1. a-InGaZnO4 (low density, 5.53 g/cc), O atom (bonded to 1 In, 1 Ga and 2 Zn; 3.22 Å from the defect) at an O vacancy (charge +2; the missing O was bonded to 2 In and 1 Ga; nearest metals In at 2.4 Å, In at 2.5 Å, Ga at 2.9 Å, Ga at 3.0 Å and Zn at 3.1 Å): r2SCAN meta-GGA (remark: not checked against measurements; a learned potential made the glass; without the cell's charged background, about 0.2 eV higher per unit of positive charge; with the core hole its sign may differ) initial-state O 1s binding-energy shift (relative to its element's mean in the defect-free film) 0.56 eV, initial-state O 1s binding-energy shift (relative to the same atom without the defect) 0.07 eV